At the r2SCAN level, Bi at the Σ13 (320)[001] symmetric tilt grain boundary in fcc Cu (one impurity atom per 0.69 nm²) (remark: only its sign was checked against measurements) shows a Rice-Wang change in work of separation per solute atom, solute left in its as-cleaved position (negative if embrittling) of -1.54 eV and a solute-induced change in work of separation, without solute migration to a more stable surface site of -0.36 J/m2.

At the r2SCAN level, interstitial H in amorphous In-Mg oxide (In:Mg = 5:1) (145-atom sample no. 4) (remark: a learned potential made the glass; not checked against measurements) shows a mean ΔE over all O sites (reference: most stable form found), charge +1 of 0.58 eV and an energy standard deviation across all O sites, charge +1 of 0.30 eV.

According to HSE06, a complex of a zirconium substitutional on hafnium and an oxygen interstitial (Zr_Hf–O_i) in hafnium(IV) oxide (space group Pca2_1) (charge -1, spin 1/2, about C1 symmetry, nucleus: Zr with 8 O at 2.05 to 2.32 Å, part of the defect, 4.3 Å from the atom with the most spin) (remark: this charge is never the stable one; the electron may be partly the host's own; the isotropic part lacks core polarization) has a b(⁹¹Zr) (axial hf coupling, A∥ = a + 2b) of -4.75 MHz.

According to HSE06, calcium- and hafnium-codoped wurtzite Al0.67Sc0.33N, with 4.17% and 4.17% of cation sites occupied, respectively (cell and ions relaxed to zero stress, one Al28Sc16Hf2Ca2N48 SQS cell, single ferroelectric domain) (remark: the same calculation in r2SCAN+rVV10 missed its lab check) has a piezoelectric strain coefficient d33 of 27.7 pm/V, a piezoelectric strain coefficient d31 of -10.1 pm/V, a piezoelectric strain coefficient d15 of -2.5 pm/V and a d33,f with in-plane substrate clamping, along c of 13.57 pm/V.

At the r2SCAN level, an In atom (bonded to 6 O; to 5 O without the defect; 2.70 Å from the defect) at interstitial H (charge +1; as a hydroxyl; nearest metals Ga at 2.4 Å, In at 2.6 Å, Ga at 2.7 Å, In at 2.7 Å and Ga at 2.8 Å) in amorphous In-Ga-O with In:Ga = 2:1 (remark: such values missed their lab check, which had only other elements; a learned potential made the glass) shows a ¹¹⁵In quadrupolar coupling constant C_Q of 301 MHz and a η_Q of 0.60.

According to HSE06, interstitial Pd in YAG (Y3Al5O12) (space group Ia-3d) (remark: a lower state may be missing; less sure for a partly filled d or f shell; the carriers may be the host's own; a charge may not be stable; the host's gap may be too narrow; this method missed its lab check) has an E(+4/+3) - E_VBM of 0.49 eV and an E_CBM - E(+4/+3) of 5.80 eV.

At the level of a mean-field microkinetic model on optB88-vdW//rev-vdW-DF2 (worse than guessing on published processes), thermal ALD of Ti5Si3 on Si/Ti-terminated Ti5Si3(0001) from TiCl4, then Si2H6 (doses: 10 Pa for 2 s then 100 Pa for 10 s, with 5 s purges) (remark: this model missed its lab check; some by-products' volatility is assumed; no growth of Ti5Si3, with solid TiCl3 favoured; that may be false, as this functional puts deposition too far uphill) shows a net Si growth per cycle at 100 °C of 0.00 atoms/nm² and a net Ti growth per cycle at 100 °C of 0.00 atoms/nm².

At the HSE06 level, a Ti vacancy in a stack of amorphous HfO2 between TiN(001) electrodes with 5.2 more O per nm² (in the electrode, 4.3 Å from interface 1, coordinated by 6 N, 8.6×10¹³ cm⁻²) (remark: one site in one model; only its sign was checked against measurements) shows a change in electron barrier height, ΔΦ_B,n (positive = higher EWF) of 0.05 eV.

At the r2SCAN+rVV10//rev-vdW-DF2 level, HCHO* on Al-terminated NiAl(100) (remark: the same calculation in rev-vdW-DF2 missed its lab check on binding energies) shows a ΔG_ads (harmonic approximation, 200 °C, 10 Pa) of -1.64 eV, a ΔG_ads (harmonic approximation, 300 °C, 10 Pa) of -1.38 eV and a ΔG_ads (harmonic approximation, 400 °C, 10 Pa) of -1.12 eV.

At the HSE06 level, a complex of an aluminum substitutional on silicon and a magnesium substitutional on silicon (Al_Si–Mg_Si) in 4H-carborundum (4H polytype, charge -1, spin 1, on the hexagonal site of Si and the quasi-cubic site of Si, about Cs symmetry, nucleus: C with 2 Si at 1.82 to 1.83 Å, 1 Al at 1.96 Å and 1 Mg at 2.13 Å, with the most spin) shows an isotropic ¹³C hyperfine coupling constant of 21.2 MHz, a ¹³C anisotropic hyperfine parameter b (A∥ = a + 2b) of 26.3 MHz, a local spin population from Voronoi analysis of 0.584 electrons, a s-orbital spin population in the atom's PAW sphere of 0.016 electrons and a net p-electron spin within the atom's projector augmented-wave sphere of 0.310 electrons.

At the HISS level, silicon substituting for hafnium near the interface of amorphous HfO2 on amorphous In3GaZn2O8 (within a-In3GaZn2O8, 0.2 Å beyond interface 1, first shell of 6 O) (remark: one site in one model; shallow levels aren't counted; includes a wider rearrangement of the stack) shows an equilibrium charge state for E_F = E_VBM of a-In3GaZn2O8 of 2 e and a stable charge state at the CBM of amorphous In3GaZn2O8 of 0.00 e.

At the RPBE on r2SCAN geometries level, dissolved Ir in MoSi2 (space group I4/mmm) (rich limits set by the pure elements or spontaneous vacancies, ignoring other compounds) (remark: the same calculation in r2SCAN missed its lab check; may not be converged with the cell's size; this route is in doubt) shows a Q (V_Mo mechanism, equilibrium, Mo-rich, from the most stable site) of 8.99 eV, an equilibrium activation energy Q for diffusion via Si vacancies in the Mo-rich limit, measured from its lowest-energy site of 2.50 eV, an equilibrium activation energy Q for diffusion via Mo vacancies in the Si-rich limit, measured from its lowest-energy site of 7.61 eV and a Q (V_Si mechanism, equilibrium, Si-rich, from the most stable site) of 5.26 eV.

According to LAK on r2SCAN geometries, an O atom (bonded to 1 In and 2 Ga; 3.99 Å from the defect) at an O vacancy with one H 4.3 Å away (charge +1; as H on metal; the missing O was bonded to 1 In and 2 Ga; the metals nearest to the vacant site are Ga at 1.9 Å, In at 2.0 Å, Ga at 2.3 Å, In at 2.9 Å and Ga at 3.5 Å) in amorphous In-Ga oxide (In:Ga = 1:2) (remark: such values missed their lab check; a learned potential made the glass) has a ¹⁷O C_Q of 3.62 MHz.

At the ωB97X-D3(BJ) level, the insertion channel of the gas-phase GeH2 + SiH2Cl2 reaction leading to GeH2ClSiH2Cl shows a reaction entropy ΔS_r (298 K, 1 bar) of -147.4 J/(mol K) and a zero-point energy correction to the reaction enthalpy of 12.9 kJ mol⁻¹.

According to r2SCAN on HSE06 geometries, a complex of an oxygen substitutional on arsenic and an interstitial hydrogen atom (O_As–H_i) in ZB gallium monoarsenide (charge +1, spin 1/2, about Cs symmetry, nucleus: Ga with 4 As at 2.45 to 2.46 Å, 3.95 Å from the atom with the most spin) (remark: this charge is never the stable one) has a local spin population from Voronoi analysis of 0.022 electrons.

According to rev-vdW-DF2, the band of the bend of OH bonded to Hf and Sn (mixed with the Sn-O stretch of OH bonded to Hf and Sn; the lower in wavenumber of 2 such; one mode per cell) at the reacting site after the step Sn-O-H* + HfCl4 → Sn-O-HfCl3* + HCl (earlier: SnCl4 binds at O-H and loses Cl as HCl, then H2O replaces the grafted group's Cl with OH, releasing HCl (three times)) on α-cristobalite SiO2(101) slab bearing 4.9 single silanols (≡Si-OH) per square nanometer of surface (cell covering 1.6 square nanometres) (remark: not checked against measurements; the product may have lower forms; less sure, as it couples to atoms that were held) has a surface-normal component of the infrared intensity per cell of 38 km/mol.